Simulation summary

the gas-phase dissociative electron attachment e⁻ + PhNHMe → Ph + NHMe⁻ (parent molecule: N-methylaniline) was studied in ωB97M-V//ωB97X-D3(BJ) (remark: not checked against measurements), where its minimum energy thermochemically required for the reaction at 0 K equals 3.91 eV.